Within DFT-PBEsol, a Ca atom occupying a K lattice site (Ca_K) (11-fold site) in AsK₃ in P6₃/mmc, No. 194 (5.56% Ca doping) (remark: doubtful: the moment doesn't fit the electron count, so bands are partly filled on this k-mesh) is found to have a total spin magnetic moment of the cell of 0.505 Bohr magnetons and a largest local magnetic moment (spin contribution) of 0.014 Bohr magnetons.
Within PBE+D3, a Bi atom occupying a S lattice site (Bi_S) in HgS in P3₂21, No. 154 (substitution level 1/12) is found to have a total spin magnetic moment of the cell of 1 Bohr magnetons and a largest local magnetic moment (spin contribution) of 0.236 Bohr magnetons.